DFT results

TiNbCSi in Pmm2 by r²SCAN => electronic DOS in a window of about ±0.2 eV centered on the Fermi energy 0.557 states/eV per atom
Al2GaZr in I4/mmm by r2SCAN-L => calculated E_g 0.00 eV
MnCs2Cl5Br in I4mm by HSE06 => average volume per atom 32.5 A^3/atom
Hf4RhIn in P4/mmm by PBEsol => calculated E_g 0.00 eV
Cd2Sn4SeTe5 in P3m1, on the lattice of Sn4Ge2SeTe5 by HSE06 => calculated E_g 0.00 eV
Co2IrGeSi2 in P4mm by HISS => average volume per atom 11.4 A^3/atom
A15 V3Pt in Pm-3n, -0.75% uniaxial strain along [110] by WC => electronic DOS in a window of about ±0.2 eV centered on the Fermi energy 1.449 states/eV per atom
LiNa3Cs2SbAs in Pm by PBEsol => effective mass of electrons 0.11 m_e
SnAuHf4N2 in P-6m2 by PET-OMat-S (machine-learned potential) => isotropic shear modulus μ (Hill approximation) 70.63 GPa, VRH Young's modulus 184.4 GPa, elastic stiffness constant C11 239.0 GPa, elastic stiffness constant C12 105.6 GPa, elastic stiffness constant C13 120.1 GPa, elastic stiffness constant C33 251.2 GPa
Pb2SnO4 in P1 by rVV10 => average volume per atom 18.4 A^3/atom
FeW5 in P4/mmm by PBEsol (remark: without LO-TO splitting) => highest optical phonon frequency at Γ 234 1/cm
WLi3O3F3 in R3 by PBEsol => θ_D from the mean sound velocity 401.4 K